Calculations on one impact of a neutral 5 eV H atom on structurally rearranged model of a-Si3N4 with F and NH species (at normal incidence onto a 0 K slab, aimed 0.1 Å from the highest Si, flight line 0.69 Å from F (0.6 Å above the top) and 0.10 Å from Si (0.8 Å below the top), depth below the top host atom, heights above it negative) with r²SCAN molecular dynamics (remark: one trajectory, not a mean; a learned potential made the glass) yield a distance from the projectile to the nearest atom at 14.6 fs of 1.57 Å, a distance from the projectile to the nearest atom at 16.9 fs of 1.70 Å, a distance from the projectile to the nearest atom at 24.1 fs of 0.93 Å, a distance from the projectile to the nearest atom at 26.4 fs of 1.18 Å, a distance from the projectile to the nearest atom at 36.7 fs of 2.54 Å and a distance from the projectile to the nearest atom at 44.1 fs of 1.52 Å.